DFT results

compound, space group, case, functional, remark, result
non-polar orthorhombic (Pbcn) HfO2 with Te on 6.25% of the cation sites, -, "stress-free, one quasi-random Hf30Te2O64 cell", DFT-PBEsol, not checked against measurements, energy relative to the polar Pca21 phase 66.8 meV per formula unit
a-HfO2 (6.7 OH/nm²), -, "N atom (in C8H25N4Sn; bonded to 2 C and Sn; accepting an H bond from O) of reacted Sn(NMe2)4 (turned into C8H25N4Sn (with H from the slab, on Hf and O)), coverage 0.84 × 10¹⁴ cm⁻²", HSE06 ΔSCF on r²SCAN+rVV10 geometries, "not checked against measurements; one small patch, and a learned potential made the glass; other products may be lower", core-level N 1s binding-energy shift (relative to N bonded to 2 C and Sn in gaseous Sn(NMe2)4) -0.53 eV
CHNC(CH3)NCH(ads) → CHNC(CH3)NC(ads) + H(ads) on CoAl(110) with mixed Al/Co termination, -, -, rev-vdW-DF2, -, C-H distance in the transition state (breaking bond) 1.50 Å; magnitude of the transition state's imaginary frequency (rigid slab) 594 cm-1; net Bader charge on the adsorbate in the transition state -1.69 e; zero-point correction to the forward barrier -0.13 eV
isolated system of one neutral cobalt atom and one neutral rhenium atom, -, "lowest electronic state found, relative to the separated-atom limit", scalar-relativistic CCSD(T), "not checked against measurements; lacks spin-orbit coupling, which matters here", interaction energy (1.8 Å apart) 1.728 eV
5-layer stack of WSe2 in AbA CaC AbA BcB CaC stacking, -, "bottom-up stacking notation, uppercase anions", DFT (LDA), not checked against measurements, spacing between the facing atomic planes of layers 1 and 2 (from the bottom) 3.082 Å; spacing between the facing atomic planes of layers 2 and 3 (from the bottom) 3.089 Å; spacing between the facing atomic planes of layers 3 and 4 (from the bottom) 3.086 Å; spacing between the facing atomic planes of layers 4 and 5 (from the bottom) 3.079 Å
the Al vacancy on Al-terminated Cmmm Al2Ti(001), -, "ideal cut, lowest-energy termination, with the a axis shorter than b", DFT-r2SCAN, this method missed its lab check on pure metals' adatoms; uses lower magnetic states in which it wasn't relaxed; this ideal face wouldn't be stable in equilibrium, "migration barrier (along [100]) 0.40 eV; activation energy of diffusion, formation plus migration (along [100], stoichiometric crystal at 300 °C) 0.95 eV; migration barrier (across [100]) 0.75 eV; activation energy of diffusion, formation plus migration (across [100], stoichiometric crystal at 300 °C) 1.29 eV"
the reaction SiH4* + F* → SiH3* + HF* on Si-terminated C54-TiSi2(111), -, -, harmonic transition-state theory on RPBE//rev-vdW-DF2, "the barrier may be far too high, as the path may not begin at the reactant's lowest pose", "log10 of the backward rate constant in s⁻¹ (300 °C, per site at unit coverages) 3.6"
aqueous Ge-H bond breaking on germanium (GeH(GeH3)2-H cluster) with HF as the etching species, -, "1 M etchant, +2 explicit H2O, direct reaction, no adduct formed", B3LYP-D4/C-PCM, this method missed its lab check; ωB97M-V's barriers for Ge and SiGe are far above those from measured etch rates, Gibbs energy rise at 25 °C (between the two points that set ωB97M-V's barrier) 154.1 kJ/mol
Σ15 (5-12)[11-2] symmetric tilt grain boundary in CsCl-type RuAl, -, -, RPBE, not checked against measurements, work of separation 3.19 J/m²
Re at the Σ13 (431)[-111] symmetric tilt grain boundary in bcc Mo, -, "substituting for Mo 3.5 Å from the boundary plane, one solute atom per 1.01 nm²", DFT-r2SCAN, this method missed its lab check, segregation energy from a substitutional site in bulk Mo (negative if bound) -0.05 eV
nitrogen transfer to the surface (CHC(CH)N* → CHCCH* + N*) on Si-terminated CoSi2(111) with an initial Si adatom density of 16.1 nm⁻², -, 1.12 nm² surface supercell, rev-vdW-DF2, this method missed its lab check on clean surfaces' barriers, "activation barrier from the adsorbed reactant 0.93 eV; energy of the transition state less that on the clean surface, both relative to the gas 0.55 eV"
wet-chemical Si-H bond oxidation by aqueous H2O2 in a SiH(GeH3)2-H cluster representing SiGe, -, "3 extra explicit H2O, [etchant] = 1 M, multistep oxidation pathway", LC-ωPBE-D3(BJ)/SMD//B3LYP-D4, this method missed its lab check, "Gibbs energy of the reactant complex relative to the separated reactants (25 °C) 26.8 kJ/mol; Gibbs energy of the intermediate relative to the separated reactants (adduct, 25 °C) 109.4 kJ/mol; Gibbs energy of the second transition state relative to the separated reactants (H-O forms, Si-H breaks and O-O breaks, 25 °C) 166.0 kJ/mol; Gibbs energy of the product complex relative to the separated reactants (25 °C) -392.6 kJ/mol"
β-Si3N4(0001) with 6.0 × 10¹⁴ NH2/cm² and 6.0 × 10¹⁴ NH/cm², -, "etch step (*N)2(*NH)SiH + HF(g) → (*N)2(*NH)SiF + H2(g) (HF replacing H), 1.50 nm² supercell", transition-state theory on RPBE//r²SCAN+rVV10, r2SCAN+rVV10 missed its lab check on barriers, "log10 of the rate of crossing the barrier in s⁻¹ (from the gas at 1 Torr, per free site, 25 °C) -19.3; log10 of the rate of crossing the barrier in s⁻¹ (from the gas at 1 Torr, per free site, 250 °C) -9.8; log10 of the rate of crossing the barrier in s⁻¹ (from the gas at 1 Torr, per free site, 600 °C) -4.6; log10 of the rate constant of crossing the barrier in s⁻¹ (from the adsorbed state, 25 °C) -12.9; log10 of the rate constant of crossing the barrier in s⁻¹ (from the adsorbed state, 250 °C) -1.8"
"layered hexagonal Al0.67Sc0.33N doped with 16.7 cat% La, held flat", -, "in-plane cell vectors of the wurtzite phase's (0001) plane scaled by -2% biaxial strain, one special quasi-random Al24Sc16La8N48 cell", r²SCAN+rVV10, not checked against measurements, energy relative to the wurtzite film 336.0 meV per formula unit
aqueous-phase deprotonation [Mn(NH3)(H2O)5]³⁺ → [Mn(NH3)(OH)(H2O)4]²⁺ + H⁺, -, -, r²SCAN-D4/SMD//B3LYP-D4 with 12 explicit outer waters, the same calculation in ωB97M-V/SMD missed its lab check; the method's mean absolute error on like measurements is 2.6 log units; a structure keeps a stray imaginary mode, pKa at 25 °C -0.9
"Mg-W co-doped m-ZrO2 (P21/c), 3.12 cat% Mg and 3.12 cat% W", -, "σ = 0, single SQS configuration, Zr30MgWO64", DFT-r2SCAN, not checked against measurements, mean optical permittivity 4.88
Al adatom on Al-terminated A15 Mo3Al(111), -, "bulk-truncated surface, most stable termination", RPBE, not checked against measurements; uses lower magnetic states in which it wasn't relaxed; this ideal face wouldn't be stable in equilibrium, "effective formation energy (against the bulk, stoichiometric crystal at 300 °C) -0.49 eV"
nickel monoaluminide, "Pm-3m, cubic", "tensile loading in the [110] direction, uniaxial stress state", DFT-r2SCAN, not checked against measurements; in r2SCAN an instability sets in before the peak, engineering tensile strain at the peak stress 22.5 %
zinc-blende GaAs, F-43m, "vacancy of Ga, in its lowest form at each charge", DFT-r2SCAN, -, "lowest principal value of the elastic dipole (positive if it expands the crystal) (charge -1, Fermi level at the valence band top) -8.3 eV; middle principal value of the elastic dipole (positive if it expands the crystal) (charge -1, Fermi level at the valence band top) -7.6 eV; highest principal value of the elastic dipole (positive if it expands the crystal) (charge -1, Fermi level at the valence band top) -2.5 eV"
a free-standing (011) film of 4 cation layers cut from polar orthorhombic (Pca21) ZrO2, -, "polar axis c, with 3 H2O taken up on each face and 1 × (H⁺ taken off on the positive face and H⁺ added on the negative face) per 38 Å² cell", HSE06 on r²SCAN+rVV10 geometries, not checked against measurements, "surface energy (mean of both faces, relative to the crystal and free H2O at 0 K) -0.1 J/m2; energy relative to the bulk monoclinic (P21/c) phase and free H2O at 0 K 12.9 meV per cation; energy of the crystal that it was cut from relative to the bulk monoclinic (P21/c) phase 62.7 meV per cation"
gas-phase oxidative addition of HCl to Rh(Me-amd)(CO)2 to give RhH(Me-amd)Cl(CO)2, -, "Me-amd: N,N'-dimethylacetamidinate", r²SCAN-D4//ωB97X-D3(BJ), the same calculation in ωB97M-V missed its lab check on activation energies, "activation enthalpy at 298 K (from separated reactants, singlet path) 38.8 kJ/mol"
gas-phase reaction Ru(CH2CHCH2)2(cod) → Ru(CH2CHCH2)(cod) + CH2CHCH2, -, "cod: 1,5-cyclooctadiene", a collision-limit estimate on PBE0-D3(BJ) with Lindemann falloff, not checked against measurements, "log10 of an upper bound on the rate constant in s⁻¹ (300 °C, in 100 Pa of N2) 0.9"
clean W(110) surface, -, "reaction Hf(NMe2)4 → C8H23HfN4* + H* (by C-H scission; Hf(NMe2)4 = tetrakis(dimethylamido)hafnium) at a full inhibitor layer of ethanethiol (bound by EtSH → C2H5S* + ½ H2; 6.1 per nm²), 1.48 nm² surface unit cell", rev-vdW-DF2//r²SCAN+rVV10, "not checked against measurements; other bonds change too; the inhibitors move aside, over an unknown barrier", reaction energy (from the separated reactants to the adsorbed products) 1.70 eV
the gas-phase reaction InH2F → InH + HF, -, -, ωB97M-V//PBE0-D3(BJ), not checked against measurements, activation enthalpy at 298 K (one step) 182.5 kJ/mol; Gibbs energy of activation at 298 K and 1 bar (one step) 181 kJ/mol; Gibbs energy of activation at 500 K and 1 bar (one step) 180 kJ/mol; Gibbs energy of activation at 700 K and 1 bar (one step) 180 kJ/mol